Computed values

compound & system & theory & molecular-field Néel point from a spin-disorder calculation [K] \\
\hline
zinc-blende cobalt(II) oxide & transition: Néel & r²SCAN disordered spins, mean field & 248 \\